First-principles data

Zr3PdAu2Zn3 (10-10) surface (space group P-62m), 12.9 Å slab | DFT (r2SCAN) | work function 4.1 eV